- C2H2* dissociation into CHC* and H* on the Si-terminated C49-TiSi2(021) surface (a < c < b): harmonic transition-state theory on r2SCAN+rVV10//rev-vdW-DF2 (remark: the same calculation in rev-vdW-DF2 missed its lab check on barriers) log10 of the forward rate constant in s⁻¹ at 200 °C 8.4, log10 of the forward rate constant in s⁻¹ at 300 °C 9.3, log10 of the forward rate constant in s⁻¹ at 400 °C 9.9, log10 kb (s⁻¹ per site, unit coverages) at 300 °C 9.1, log10 of the probability of reaction per surface impingement from the gas at 300 °C 0.0
- MoO2Br2* + BH2* → MoO2Br* + BH2Br* on Mo(111): harmonic transition-state theory on RPBE//rev-vdW-DF2 (remark: only an estimate, as no saddle converged; a reactant or product has no intact minimum) log₁₀(k1/s⁻¹), forward step, per site with θ = 1 for each adsorbed reactant, T = 200 °C -2.7, log₁₀(k1/s⁻¹), forward step, per site with θ = 1 for each adsorbed reactant, T = 300 °C 0.0, log₁₀(k1/s⁻¹), forward step, per site with θ = 1 for each adsorbed reactant, T = 400 °C 1.9
- reaction Sc(Me-amd)Cp2* → Sc(cyclo[CCHCHCHCH])(Me-amd)(Cp)* + H* on Al/Sc-terminated Al3Sc(111), Me-amd: N,N'-dimethylacetamidinate: harmonic transition-state theory on r2SCAN+rVV10//rev-vdW-DF2 (remark: the same calculation in rev-vdW-DF2 missed its lab check on barriers; a lower path, on which other bonds change too, may exist) log10 of the forward rate constant in s⁻¹ at 200 °C 3.2, log10 of the forward rate constant in s⁻¹ at 300 °C 5.0, log10 of the forward rate constant in s⁻¹ at 400 °C 6.3, log10 kb (s⁻¹ per site, unit coverages) at 300 °C -5.1, log10 of the probability of reaction per surface impingement from the gas at 300 °C -3.5
- splitting of BHOC(CH3)(CHC(CH3)(O))* on Ru(10-11) into co-product adsorbates acetylacetonate (acac*) and BH*, acac: acetylacetonate: harmonic transition-state theory on RPBE//rev-vdW-DF2 (remark: a lower path, on which other bonds change too, may exist; the barrier may be too low, as DFT didn't follow the whole path) log10 of the forward rate constant in s⁻¹ at 200 °C 2.3, log10 of the forward rate constant in s⁻¹ at 300 °C 4.3, log10 of the forward rate constant in s⁻¹ at 400 °C 5.6, log10 kb (s⁻¹ per site, unit coverages) at 300 °C 0.6
- H–N bond cleavage in adsorbed NH, leaving H* and N*, on NbSi2(10-12) with Si termination: harmonic transition-state theory on RPBE//rev-vdW-DF2 (remark: the surface itself rearranges) log10 of the forward rate constant in s⁻¹ at 200 °C -0.4, log10 of the forward rate constant in s⁻¹ at 300 °C 2.0, log10 of the forward rate constant in s⁻¹ at 400 °C 3.7, log10 kb (s⁻¹ per site, unit coverages) at 300 °C 3.2
- CO2* dissociation to CO* + O* over O-precovered (12.1 nm⁻²), Si-terminated tetragonal MoSi2(112), A = 1.24 nm²: harmonic transition-state theory on RPBE//rev-vdW-DF2 (remark: the surface itself rearranges; the layer has a lower arrangement that the search missed; the barrier may be too high, as the path starts above the reactants' lowest state; the layer rearranges into a higher form than its reference, and a lower one may exist; may include a further rebuilding of the surface) log10 of the forward rate constant in s⁻¹ at 200 °C 0.4, log10 of the forward rate constant in s⁻¹ at 300 °C 2.6, log10 of the forward rate constant in s⁻¹ at 400 °C 4.2
- reaction Ru(C6H6)(chd)* → Ru(chd)* + C6H6* on Al-terminated RuAl(100), chd: 1,3-cyclohexadiene: harmonic transition-state theory on optB88-vdW//rev-vdW-DF2 (remark: the same calculation in rev-vdW-DF2 missed its lab check on barriers; only an estimate, as no saddle converged) log10 of the forward rate constant in s⁻¹ at 200 °C -2.1, log10 of the forward rate constant in s⁻¹ at 300 °C 0.5, log10 of the forward rate constant in s⁻¹ at 400 °C 2.3, log10 kb (s⁻¹ per site, unit coverages) at 300 °C -21.4, log10 of the probability of reaction per surface impingement from the gas at 300 °C -10.6
- release of N,N'-dimethylacetamidinate from adsorbed Al(Me-amd)Cl2 as Me-amd*, leaving AlCl2*, on Al/Ni-terminated NiAl(110), Me-amd: N,N'-dimethylacetamidinate: harmonic transition-state theory on rev-vdW-DF2 (remark: this method missed its lab check on barriers) log10 of the forward rate constant in s⁻¹ at 200 °C 8.2, log10 of the forward rate constant in s⁻¹ at 300 °C 8.9, log10 of the forward rate constant in s⁻¹ at 400 °C 9.4, log10 kb (s⁻¹ per site, unit coverages) at 300 °C 11.5, log10 of the probability of reaction per surface impingement from the gas at 300 °C 0.0
- SiH2CH3* → CH3* + SiH2* on the Si-terminated TiSi(210) surface (b < c < a): harmonic transition-state theory on rev-vdW-DF2 (remark: this method missed its lab check on barriers) log10 of the forward rate constant in s⁻¹ at 200 °C -0.2, log10 of the forward rate constant in s⁻¹ at 300 °C 2.1, log10 of the forward rate constant in s⁻¹ at 400 °C 3.7, log10 kb (s⁻¹ per site, unit coverages) at 300 °C 7.6
- Mo(HBr)(NH)* → Mo(NH)* + HBr* on the Mo/N-terminated β-Mo2N(001) surface: harmonic transition-state theory on r2SCAN+rVV10//rev-vdW-DF2 (remark: the same calculation in rev-vdW-DF2 missed its lab check on barriers) log10 of the forward rate constant in s⁻¹ at 200 °C 9.3, log10 of the forward rate constant in s⁻¹ at 300 °C 9.8, log10 of the forward rate constant in s⁻¹ at 400 °C 10.2
- reaction CHCHO* + O* → CHCO* + OH* on the Rh(211) surface: harmonic transition-state theory on optB88-vdW//rev-vdW-DF2 (remark: the same calculation in rev-vdW-DF2 missed its lab check on barriers) log₁₀(k1/s⁻¹), forward step, per site with θ = 1 for each adsorbed reactant, T = 200 °C -1.9, log₁₀(k1/s⁻¹), forward step, per site with θ = 1 for each adsorbed reactant, T = 300 °C 0.7, log₁₀(k1/s⁻¹), forward step, per site with θ = 1 for each adsorbed reactant, T = 400 °C 2.5, log10 kb (s⁻¹ per site, unit coverages) at 300 °C -4.8
- reaction HCl* → Cl* + H* on Si-terminated CoSi2(111) precovered with 16.1 Si per nm², A = 1.12 nm²: harmonic transition-state theory on r2SCAN+rVV10//rev-vdW-DF2 (remark: the same calculation in rev-vdW-DF2 missed its lab check on clean surfaces' barriers) log10 of the forward rate constant in s⁻¹ at 200 °C 10.2, log10 of the forward rate constant in s⁻¹ at 300 °C 10.5, log10 of the forward rate constant in s⁻¹ at 400 °C 10.7, log10 kb (s⁻¹ per site, unit coverages) at 300 °C -3.3, log10 of the probability of reaction per surface impingement from the gas at 300 °C -2.1
- CH3NH* dissociation into CH3* + NH* on ScSi(010) with a mixed Sc/Si termination (c < a < b): harmonic transition-state theory on RPBE//rev-vdW-DF2 log10 of the forward rate constant in s⁻¹ at 200 °C -5.9, log10 of the forward rate constant in s⁻¹ at 300 °C -2.5, log10 of the forward rate constant in s⁻¹ at 400 °C -0.1
- the reaction Ni(dmap)* → Ni(CH3N(CH3)CH2C(CH3)O)* + H* on Ni(111), dmap: 1-dimethylamino-2-propoxide: harmonic transition-state theory on RPBE//rev-vdW-DF2 log10 of the forward rate constant in s⁻¹ at 200 °C 4.9, log10 of the forward rate constant in s⁻¹ at 300 °C 6.4, log10 of the forward rate constant in s⁻¹ at 400 °C 7.5, log10 kb (s⁻¹ per site, unit coverages) at 300 °C 4.5
- the reaction Ni(PF3)* → Ni* + PF3* on Si-terminated NiSi2(111): harmonic transition-state theory on r2SCAN+rVV10//rev-vdW-DF2 (remark: the same calculation in rev-vdW-DF2 missed its lab check on barriers) log10 of the forward rate constant in s⁻¹ at 200 °C -1.2, log10 of the forward rate constant in s⁻¹ at 300 °C 1.4, log10 of the forward rate constant in s⁻¹ at 400 °C 3.3, log10 kb (s⁻¹ per site, unit coverages) at 300 °C 11.7
- the reaction CH2NH* → CHNH* + H* on N-terminated ε-TaN(10-11): harmonic transition-state theory on optB88-vdW//rev-vdW-DF2 (remark: the same calculation in rev-vdW-DF2 missed its lab check on barriers) log10 of the forward rate constant in s⁻¹ at 200 °C 8.1, log10 of the forward rate constant in s⁻¹ at 300 °C 9.0, log10 of the forward rate constant in s⁻¹ at 400 °C 9.6, log10 kb (s⁻¹ per site, unit coverages) at 300 °C 2.7, log10 of the probability of reaction per surface impingement from the gas at 300 °C 0.0